Calculated properties

DFT-HSE06 predicts that the Ge$_{Si}$–Va$_{Si}$ center in diamond cubic Si (charge -1, spin 3/2, about C3v symmetry, nucleus: Si with 4 Si at 2.36 to 2.37 Å, 2.37 Å from the atom with the most spin, mean of 3 alike) (remark: the ground state is unsure; rough, as it's sensitive to the k-mesh; the isotropic part lacks core polarization) has an isotropic hyperfine constant a(²⁹Si) of -5.07 MHz and a ²⁹Si dipolar hyperfine coupling T (A∥ = a$_{iso}$ + 2T) of -1.43 MHz. PBEsol on HSE06 geometries predicts that Si$_{i}$ in zinc-blende SiGe (an ordered alloy, charge -1, spin 1/2, about C1 symmetry, nucleus: Si with 4 Ge at 2.38 to 2.40 Å, 5.17 Å from the atom with the most spin, the higher in isotropic coupling's size of 2 such) (remark: the state is in doubt; probably depends on the cell's size; the isotropic part lacks core polarization) has an isotropic hyperfine constant a(²⁹Si) of -42.9 MHz and a ²⁹Si dipolar hyperfine coupling T (A∥ = a$_{iso}$ + 2T) of -0.49 MHz. PBEsol on HSE06 geometries predicts that Co$_{i}$ in 4H-SiC [P6$_{3}$mc, no. 186] (4H polytype, charge +1, spin 1, about C3v symmetry, nucleus: Si with 4 C at 1.86 to 1.93 Å and 1 Co at 2.52 Å, 2.52 Å from the atom with the most spin, mean of 3 alike) (remark: the isotropic part lacks core polarization) has an isotropic hyperfine constant a(²⁹Si) of -7.82 MHz and a ²⁹Si dipolar hyperfine coupling T (A∥ = a$_{iso}$ + 2T) of -0.81 MHz. r2SCAN on HSE06 geometries predicts that C on Si's site next to P on Si's site in beta-Si3N4 [P63/m] (charge 0, spin 1/2, about C1 symmetry, nucleus: Si with 4 N at 1.72 to 1.74 Å, 2.52 Å from the atom with the most spin) (remark: the isotropic part lacks core polarization) has an isotropic hyperfine constant a(²⁹Si) of -75.6 MHz and a ²⁹Si dipolar hyperfine coupling T (A∥ = a$_{iso}$ + 2T) of -3.98 MHz. r2SCAN on HSE06 geometries gives the Va$_{Si}$–H$_{i}$ center in low quartz (SiO$_{2}$) (charge +1, spin 1, about C1 symmetry, nucleus: Si with 4 O at 1.61 to 1.62 Å, 3.29 Å from the atom with the most spin) (remark: the isotropic part lacks core polarization) an isotropic hyperfine constant a(²⁹Si) of 0.05 MHz and a ²⁹Si dipolar hyperfine coupling T (A∥ = a$_{iso}$ + 2T) of -0.31 MHz. DFT-HSE06 predicts that the P$_{Si}$–H$_{i}$ center in Si$_{2}$N$_{2}$O [Cmc2$_{1}$, no. 36] (charge -1, spin 1/2, about C1 symmetry, nucleus: Si with 1 O at 1.62 Å and 3 N at 1.73 to 1.74 Å, 3.11 Å from the atom with the most spin) (remark: this charge is never the stable one; the isotropic part lacks core polarization) has an isotropic hyperfine constant a(²⁹Si) of -18.3 MHz and a ²⁹Si dipolar hyperfine coupling T (A∥ = a$_{iso}$ + 2T) of -1.61 MHz. r2SCAN on HSE06 geometries predicts that Va$_{O}$ in HfSiO$_{4}$ [I4$_{1}$/amd, no. 141] (charge -1, spin 1/2, about Cs symmetry, nucleus: Si with 4 O at 1.59 to 1.64 Å, 3.16 Å from the atom with the most spin) (remark: this charge is never the stable one; the isotropic part lacks core polarization) has an isotropic hyperfine constant a(²⁹Si) of -25.7 MHz and a ²⁹Si dipolar hyperfine coupling T (A∥ = a$_{iso}$ + 2T) of -1.84 MHz.